First-principles data

θ-TaN(0001), with a full layer of NH in the places of the next N, surface N atom (bonded to H and 3 Ta, and to Hf of the adsorbate; 0.1 Å above the adsorbate-free surface's top heavy atom; one of 2 alike) beside the adsorbed product of the step N-H* + Hf(NMe2)4 → N-Hf(NMe2)3* + HNMe2, coverage 1.12 per nm²
functional: PBEsol ΔSCF on r2SCAN+rVV10 geometries
remark: its lab check passed, but had no case like this; an idealized termination; the program warned about the relaxation's electronic state; the slab is probably too thin, so it may be 0.4 eV off; the product may have lower forms
E$_B$(N 1s) (E$_F$ = 0, calibrated to one experimental line): 397.10 eV
ΔBE(N 1s) vs. the substrate peak: -1.12 eV